{"formula": "Pt(MeCp)Me3 adsorbed on chlorinated monoclinic HfO2(-111), with 2.3 terminal Cl and 6.9 bridging Cl per nm²", "case": "non-dissociative adsorption, θ = 0.76 nm⁻²", "xc": "HSE06-D3//r²SCAN+rVV10", "remark": "not checked against measurements", "Ead (negative values indicate attraction to the surface) [eV]": -0.79}